Simulation summary

formula  system  theory  remark  decadic logarithm of the uptake rate ratio r(Mo(110))/r(HfO₂) at 250 °C  decadic logarithm of the uptake rate ratio r(Mo(110))/r(HfO₂) at 400 °C
bare Mo(110) versus amorphous HfO2 with 6.7 OH per nm²  initial uptake of MoO2Cl2 after the inhibitor butanal (100 Pa; a full layer wherever it stays), precursor at 10 Pa  transition-state theory on rev-vdW-DF2//r2SCAN+rVV10 (no better than guessing on published processes)  this method missed its lab check on sticking probabilities; first steps on ideal surfaces, not a film's selectivity; one patch of a glass that a learned potential made; this approach missed its lab check on selectivity; uptake on HfO2 is rough; uptake on Mo(110) is rough  -13.5  -11.6